Calculated properties

| formula | space group | system | theory | result | experiment |
|---|---|---|---|---|---|
| FeY₆Te₂ | P6̄2m, No. 189 | - | LDA | density of states within about 0.4 eV of the Fermi energy 1.135 states/eV per atom; spin polarization ratio near the Fermi energy -0.58 %; largest on-site spin moment 0.889 Bohr magnetons | - |
| Sc₃Mg₅ | Cmmm, No. 65 | Zr-for-Sc substitution (14-fold site), substituted fraction x = 1/12 | HSE06 | density of states within about 0.4 eV of the Fermi energy 0.611 states/eV per atom | - |
| Ti4CoZn3 | P4/mmm | neutral Co-on-Zn antisite (next to 8 Ti and 6 Zn), 32-atom cell | r²SCAN | average outward displacement of the defect's nearest neighbors -0.036 Å; greatest distance moved by any host atom 0.083 Å | - |
| CoRh | I4₁/amd, No. 141 | - | r²SCAN+rVV10 | magnetization M 1.49 μB/atom | - |
| CdK₂Rb₂P₂ | R3̄m, No. 166 | - | r²SCAN+D3(BJ) | formation energy per atom -0.45 eV/atom | - |
| MnFeAl | I4mm | - | PET-OMat-S (machine-learned potential) | volume 11.6 Å³ per atom | - |
| Ti₂PbSrO₆ | C2/m, No. 12 | neutral Ti-on-Sr antisite defect, 40-site supercell | HSE06 | calculated largest energy gap near the Fermi level 2.723 eV; calculated HOMO-LUMO energy gap ΔE_HL 0.703 eV; cell spin magnetic moment 2 Bohr magnetons; largest on-site spin moment 0.635 Bohr magnetons | Pb0.5Sr0.5TiO3 (alloy): optical gap = 3.55 eV (film) |
| SnCa₂Ba | Cmcm, No. 63 | (110) facet, 9.5 Å slab | SOGGA | workfunction 3.04 eV | - |